Computed values

crystal	space group	functional	result
AlP3O6N2	C2	diffusion Monte Carlo on cohesion (with LDA's fixed nodes)	atomisation energy per atom calculated with diffusion QMC 5.43 eV per atom
MnV4O5	No. 36	r2SCAN+U	E_f -2.08 eV per atom
InC	No. 147	r2SCAN+rVV10	E_f 0.03 eV per atom
ScZr6TiB16	P6/mmm	DFT-r2SCAN	mass per unit volume 5.60 g/cm³; signed distance to the hull of all other phases (positive above) 9 meV per atom; cohesive energy 6.96 eV per atom; Fermi-level density of states 0.09 per eV per atom